Computed values

According to PBEsol, W5Rh (No. 123) has a bulk modulus of 310 GPa.
At the PBEsol level, Ba2RuCdN (P4/mmm) (on the lattice of Ba2RuZnN) shows a bulk modulus of 71 GPa.
According to SevenNet-0 (machine-learned potential), CoRuAl6 (No. 160) has a bulk modulus of 85 GPa.
According to MACE-MPA-0+D3(BJ) (machine-learned potential), Sr3HfSnO7 (No. 107) has a bulk modulus of 138 GPa.
At the PET-OMat-S (machine-learned potential) level, Mn4Co2PdNi (No. 38) shows a bulk modulus of 166 GPa.
According to r²SCAN+D3(BJ), IrSnS4 (No. 10) has a bulk modulus of 61 GPa.
At the SOGGA11 level, Hg3BeS4 (No. 38) shows a bulk modulus of 43 GPa.
At the PBEsol level, KLiPb2S3 (Cm) shows a bulk modulus of 11 GPa.